DFT results

crystal & space group & system & method & plasma energy in r2SCAN [eV] \\
\hline
tetragonal AcMgCdAl$_2$ & I$\bar{4}$m2, no. 119 & spin-orbit: if heavy & the bands' velocities (r2SCAN, with PBEsol's spin-orbit correction) & 3.92 \\